Simulation summary

| compound | system | functional | remark | thermodynamic threshold (T = 0 K) [eV] |
|---|---|---|---|---|
| the gas-phase dissociative electron attachment e⁻ + Te(SiMe3)F → Te(SiMe3) + F⁻ | - | r2SCAN-D4//ωB97X-D3(BJ) | not checked against measurements | 0.11 |
| gas-phase ion-pair formation e⁻ + ReO2(NMe2) → ReO(NMe2)⁺ + O⁻ + e⁻ | - | r2SCAN-D4//ωB97X-D3(BJ) | not checked against measurements | 13.16 |
| gas-phase ion-pair formation e⁻ + SnF(dmamp) → Sn(dmamp)⁺ + F⁻ + e⁻ | dmamp: 1-dimethylamino-2-methyl-2-propoxo | r2SCAN-D4//ωB97X-D3(BJ) | not checked against measurements | 7.59 |
| gas-phase dissociative electron attachment e⁻ + Si(iPr)3 → Si(iPr)2 + iPr⁻ | - | PBE0-D3(BJ)//ωB97X-D3(BJ) | not checked against measurements | 2.80 |
| gas-phase dissociative ionization e⁻ + BMe3(PH3) → BMe3⁺ + PH3 + 2 e⁻ | - | ωB97M-V//ωB97X-D3(BJ) | not checked against measurements | 9.77 |
| gas-phase EI fragmentation pathway AlClBr<sub>2</sub> + e⁻ → AlBr<sub>2</sub> + Cl⁺ + 2e⁻ | - | PBE0-D3(BJ)//ωB97X-D3(BJ) | not checked against measurements | 17.72 |
| dissociative attachment process e + PbH<sub>3</sub> → H⁻ + PbH<sub>2</sub> in the gas phase | - | CCSD(T)//ωB97X-D3(BJ) | not checked against measurements | 0.58 |
| dissociative attachment process e + SnBr<sub>2</sub>I → Br⁻ + SnBrI in the gas phase | - | CCSD(T)//ωB97X-D3(BJ) | not checked against measurements | -1.80 |
| dissociative ionization of gas-phase MoFCl<sub>5</sub> by electron impact to give MoCl<sub>5</sub>⁺ + F + 2e⁻ | - | B2GP-PLYP-D3(BJ)//ωB97X-D3(BJ) | not checked against measurements | 11.87 |
| gas-phase ion-pair process e⁻ + Al(CF₃)Cl₂ → AlCl₂⁺ + CF₃⁻ + e⁻ | - | CCSD(T)//ωB97X-D3(BJ) | not checked against measurements | 9.36 |
| the gas-phase dissociative ionization e⁻ + LaCl2 → LaCl + Cl⁺ + 2 e⁻ | - | B2GP-PLYP-D3(BJ)//ωB97X-D3(BJ) | not checked against measurements; a ground state's spin is unsure | 18.13 |
| gas-phase dissociative electron attachment e⁻ + Pd(allyl)(NH2) → Pd(allyl) + NH2⁻ | - | B2GP-PLYP-D3(BJ)//ωB97X-D3(BJ) | not checked against measurements | 2.40 |
| gas-phase dissociative electron attachment e⁻ + Ga(NEt2)3 → Ga(NEt2)2⁻ + NEt2 | - | r2SCAN-D4//ωB97X-D3(BJ) | not checked against measurements | 1.32 |
| the gas-phase ion-pair formation e⁻ + BMe2(NHtBu) → BMe2⁻ + NHtBu⁺ (rearranged) + e⁻ | - | r2SCAN-D4//ωB97X-D3(BJ) | not checked against measurements | 10.32 |
| dissociative ionization of gas-phase CrOCl<sub>2</sub> by electron impact to give CrCl<sub>2</sub>⁺ + O + 2e⁻ | - | PBE0-D3(BJ)//ωB97X-D3(BJ) | not checked against measurements | 14.12 |
| dissociative attachment process e + AsOCl → Cl⁻ + AsO in the gas phase | - | B2GP-PLYP-D3(BJ)//ωB97X-D3(BJ) | not checked against measurements | -0.15 |